C3N2Ti8 (space group R-3m), double counting: fixed, bands: r2scan, kelvin: 600 by r2SCAN+DMFT at 600 K with a fixed double counting, paramagnetic => DMFT spectral gap in the paramagnetic state 0.0 eV, correlation-induced mass enhancement calculated with DMFT 1.13, Sommerfeld coefficient γ per formula unit from DMFT 15.6 mJ/(mol K²), maximum persistent local magnetic moment along one axis in the paramagnetic state (DMFT) 0.10 Bohr magnetons, maximum instantaneous local moment along a single axis (DMFT) 1.55 Bohr magnetons
Ni3FeS4 (space group P-43m) by r²SCAN => net magnetic moment μ 0.0 μB/atom
CoPtF6 (cobalt platinum fluoride) (space group R-3) by r2SCAN+U => net magnetic moment μ 0.4 μB/atom
V8Co (space group R-3) by r²SCAN => volume per atom 13 Å3/atom